compound	symmetry	case	functional	remark	E_rel (reference: Cm ordering, 58% unlike pairs) [meV atom⁻¹]
Li3 Na1 O4 Pt1	P1	-	HSE06	doubtful: it includes the strain energy of another functional's geometry	71.59
Nb4Se3S5	Cm	Cm order with 50% unlike pairs	HISS	doubtful: it includes the strain energy of another functional's geometry	2.269
Ga2Al2BAs5	Cm	Cm order with 53% unlike pairs	MACE-MPA-0+D3(BJ) (machine-learned potential)	-	-0.028
Hg5 Se4 Te4 Zn3	P3m1	Cm order with 50% unlike pairs	LDA	doubtful: it includes the strain energy of another functional's geometry	-9.385
HgZnSe2	Cm	-	r2SCAN	doubtful: it includes the strain energy of another functional's geometry	20.34